With harmonic transition-state theory on optB88-vdW//rev-vdW-DF2, we obtain for loss of one I from adsorbed SiI2OC(CH3)(CHC(CH3)(O)) to adsorbed SiIOC(CH3)(CHC(CH3)(O)) plus adsorbed I on Ni/Si-terminated NiSi(010) in the b < a < c setting (remark: the same calculation in rev-vdW-DF2 missed its lab check on barriers; the barrier may be too low, as DFT didn't follow the whole path) a log10 of the forward rate constant in s⁻¹ (200 °C) of 10.5, a log10 of the forward rate constant in s⁻¹ (300 °C) of 10.8, a log10 of the forward rate constant in s⁻¹ (400 °C) of 11.1 and a log10 of the backward rate constant in s⁻¹ (300 °C, per site at unit coverages) of 5.2.

Calculations on the reaction Mo((CH3)3CN)2(N(CH3)2)2* → Mo((CH3)3CN)2(N(CH3)2)* + N(CH3)2* on Si-terminated tetragonal MoSi2(112) precovered with 2.4 N(CH3)2 per nm² (lateral cell area: 1.65 nm²) with harmonic transition-state theory on r²SCAN+rVV10//rev-vdW-DF2 (remark: the same calculation in rev-vdW-DF2 missed its lab check on clean surfaces' barriers; the surface itself rearranges; the layer rearranges into a higher form than its reference, and a lower one may exist; may be too fast, as any rise to the separated fragments isn't counted) yield a log10 of the forward rate constant in s⁻¹ (200 °C) of 1.7, a log10 of the forward rate constant in s⁻¹ (300 °C) of 3.5, a log10 of the forward rate constant in s⁻¹ (400 °C) of 4.8 and a log10 of the reaction probability per collision from the gas (300 °C, if the layer doesn't block it) of 0.0.

Calculations on HCOOH(ads) → CHOH(ads) + O(ads) on Me-amd-precovered (2.4 nm⁻²) Ru(10-15) (1.69 nm² cell, Me-amd: N,N'-dimethylacetamidinate) with harmonic transition-state theory on r²SCAN+rVV10//rev-vdW-DF2 (remark: the same calculation in rev-vdW-DF2 missed its lab check on clean surfaces' barriers) yield a log10 of the forward rate constant in s⁻¹ (200 °C) of 7.0, a log10 of the forward rate constant in s⁻¹ (300 °C) of 7.9, a log10 of the forward rate constant in s⁻¹ (400 °C) of 8.6 and a log10 of the backward rate constant in s⁻¹ (300 °C, per site at unit coverages) of -0.7.

With harmonic transition-state theory on optB88-vdW//rev-vdW-DF2, we obtain for the reaction Ir(cyclo[C(CH2)CHCHCHCH])* → Ir* + cyclo[C(CH2)CHCHCHCH]* on Ir(211) (remark: the same calculation in rev-vdW-DF2 missed its lab check on barriers; an adsorbate's ring lies on the surface, and has nearly left its metal) a log10 of the forward rate constant in s⁻¹ (200 °C) of 2.2, a log10 of the forward rate constant in s⁻¹ (300 °C) of 4.1 and a log10 of the forward rate constant in s⁻¹ (400 °C) of 5.5.